Computed values

LiPdTl4 (space group I4/mcm) by DFT-r2SCAN => formation energy -0.2 eV per atom
double perovskite Ca2MnReO6 by DFT-r2SCAN => formation energy -2.5 eV per atom
Bi2OF4 (space group C2/c) by DFT-HSE06 => calculated band gap 5.7 eV
Ca2(CN2)F2 (space group P-3m1) by the Bethe-Salpeter equation for an X-ray absorption spectrum (on r2SCAN's bands) => cross-section at the first peak of the C K edge by the Bethe-Salpeter equation 14 Mb